Computed values

- wurtzite ZnO in P63mc, Sn on Zn's site next to a vacancy of Zn, charge +2, spin 1, about Cs symmetry, nucleus: Zn with 4 O at 1.94 to 2.01 Å, 2.01 Å from the atom with the most spin, mean of 2 alike: HSE06 (remark: the isotropic part lacks core polarization) isotropic part of the zinc-67 hyperfine coupling -9.93 MHz, ⁶⁷Zn anisotropic hyperfine constant b (A∥ = a + 2b) -0.96 MHz
- IGZO (InGaZnO<sub>4</sub>) in #10, antisite Zn on the Ga sublattice adjacent to antisite Ga on the Zn sublattice, Ga and Zn ordered in rows, charge +1, spin 1/2, about C1 symmetry, nucleus: Zn with 4 O at 1.93 to 2.05 Å, part of the defect, 2.49 Å from the atom with the most spin: HSE06 (remark: the isotropic part lacks core polarization) isotropic part of the zinc-67 hyperfine coupling -24.6 MHz, ⁶⁷Zn anisotropic hyperfine constant b (A∥ = a + 2b) 2.31 MHz